First-principles data

Formula & Space group & System & Method & G-modulus [GPa] & Young's modulus of elasticity [GPa] \\
\hline
Ti$_2$In$_2$N & #166 & - & r2SCAN meta-GGA & 57 & 145 \\
Li$_5$PS & #194 & - & r2SCAN meta-GGA & 37 & 85 \\
GaHf6N3 & P21/m & - & r2SCAN meta-GGA & 97 & 246 \\
CoSn$_2$O$_5$ & #63 & - & r2SCAN+U & 62.3 & 166 \\
Fe13Zn3 & Amm2 & - & r2SCAN meta-GGA & 53 & 143 \\
ThCu$_4$Hg & #216 & - & r2SCAN meta-GGA & 46 & 124 \\
CaIn & Pm-3m & - & r2SCAN meta-GGA & 20.5 & 52 \\
Co$_3$Ga$_3$Ge & #166 & - & r2SCAN meta-GGA & 76 & 198 \\
strontium manganese pyrophosphate & #14 & - & r2SCAN+U & 37 & 94 \\
CoRu$_3$ & #187 & - & r2SCAN meta-GGA & 161 & 408 \\
indium gallium zinc oxide & #160 & - & r2SCAN meta-GGA & 64 & 171 \\
Ca$_6$SnO$_8$ & #225 & non-spin-polarized & r2SCAN+rVV10 & 72.4 & 178 \\
Ba$_3$SiI$_2$ & #70 & - & r2SCAN meta-GGA & 12 & 30 \\
Fe$_3$CoGa & #8 & - & r2SCAN meta-GGA & 79 & 204 \\
Mn$_4$Fe$_2$Ga$_3$ & #164 & - & r2SCAN meta-GGA & 43 & 113 \\
Ti$_5$Ge$_3$ & #193 & - & r2SCAN meta-GGA & 89 & 219 \\